{"compound": "silicon diselenide (SiSe₂)", "space_group": "P2₁/c", "measured": "SiSe2 (Ibam): density = 3.65 g/cm³", "method": "r2SCAN+rVV10", "elastic shear modulus [GPa]": 8.3, "Young's modulus E [GPa]": 21.0, "ν": 0.27, "density [g/cc]": 3.80, "bulk modulus B [GPa]": 14.7, "elastic anisotropy index Aᵁ": 5.1}